We ran PBEsol on InPSTe2 [Imm2, #44] (1 GPa) (remark: doubtful: it relaxed to a cell whose proportions differ from the given one's by over 8%) and found that its cell volume per atom is 24.4 Å³/atom. We ran PET-MAD-S 1.6 (machine-learned potential) on BiAs3Se6 [P21/m] (-1.5% biaxial strain in the (001) plane) and found that its cell volume per atom is 27.0 Å³/atom. When Mn5Fe2Pt7 [P4/mmm, #123] is calculated with PBEsol (remark: not the ground state), the magnetic moment per atom is 2.01 μB per atom. When Na5NpO6 [C2/m] (+2.25% biaxial strain in the (100) plane) is calculated with r2SCAN, the total (electronic + ionic) dielectric constant is 13.8. When MgHg5SeTe5 [P3m1] (-2.25% uniaxial strain along [1-100]) is calculated with PBEsol, the strain-induced change in total energy is 1.851 meV per atom and the stress along the uniaxial loading direction (positive for tension) is -0.840 GPa. We ran r2SCAN on CsKMg2BiSb [Aem2, #39] and found that its m_e* is 0.14 m_e. We ran PBEsol on Ti3Cu5 [Cmmm, #65] and found that its N(E) within ~0.2 eV of E_F is 1.178 states/eV per atom. When GdCN2F [Cmcm] is calculated with PBEsol, the magnetic moment per atom is 1.40 μB per atom. We ran LDA on C2H6Hg [P21/c] and found that its m_e* is 1.37 m_e. When Fr3RbK2Bi2 [P3m1] (on the lattice of Cs3RbK2Bi2) is calculated with r2SCAN, the average nearest-neighbor distance is 3.820 angstrom and the mean distance between the francium site and the 11 closest atoms is 4.161 angstrom. When Y2Cu2In [P4/mbm, #127] is calculated with LDA, the N(E) within ~0.2 eV of E_F is 0.780 states/eV per atom. When titanium(IV) selenide [R-3m, #166] (4 GPa) is calculated with rev-vdW-DF2, the N(E) within ~0.2 eV of E_F is 0.362 states/eV per atom and the mean Fermi velocity ⟨v_F⟩ is 4.418 10⁵ m/s.